1. amorphous InGaZnO_x (In/Ga/Zn molar ratio 5/1/6), O atom (neighbours Zn at 1.95 Å (which has 4 O), In at 2.14 Å (5 O), In at 2.14 Å (4 O); 2.79 Å from the defect) at an O vacancy holding one H (charge 0; as H on metal; the missing O was bonded to 3 In and 1 Zn; nearest metals Zn at 1.9 Å, In at 2.5 Å, Zn at 2.6 Å, In at 2.6 Å and In at 2.8 Å): r²SCAN (remark: not checked against measurements; a learned potential made the glass; the structure isn't a minimum in HSE06; it may ionize in a larger cell; this form is never the stable one in HSE06) contact hyperfine parameter for O-17 -48.7 MHz, principal value of A(¹⁷O) with the smallest magnitude -36.1 MHz, principal value of A(¹⁷O) with the second-largest magnitude -36.5 MHz, ¹⁷O hyperfine tensor eigenvalue of greatest magnitude -73.4 MHz